Simulation summary

Task: estimate the r²SCAN ΔSCF on r²SCAN+rVV10 geometries result for a Sn atom (in C6H18N3Sn; bonded to 3 N, and to 2 Al of the surface) of reacted Sn(NMe2)4 (split into C6H18N3Sn (on Al) and C2H6N (on Al)) on bare Al(111) slab (adsorbed at an areal density of 0.91/nm²) (remark: its lab check passed, but had no case like this; its calibration, in a metal, may not carry over; other products may be lower).
Answer: EB(Sn 3d5/2) (EF = 0, calibrated to one experimental line) 485.00 eV

Task: estimate the PBEsol ΔSCF on r²SCAN+rVV10 geometries result for a Sn atom (in C3H10NOSn; bonded to O, C and N, and to 2 O of the surface) of the adsorbed product of the step O-SnMe(NMe2)2* + H2O → O-SnMe(NMe2)(OH)* + HNMe2 (earlier: SnMe(NMe2)3 binds at O-H and loses NMe2 as HNMe2) on amorphous InGaZnO4 bearing 6.9 OH groups per square nanometer (adsorbed at an areal density of 0.86/nm²) (remark: its lab check passed, but had no case like this; one small patch, and a learned potential made the glass; the surface is metastable, as it has a lower form; its calibration, in a metal, may not carry over; the product may have lower forms).
Answer: EB(Sn 3d5/2) (adsorbate-free surface E_vac = 0, calibrated to one experimental line) 491.38 eV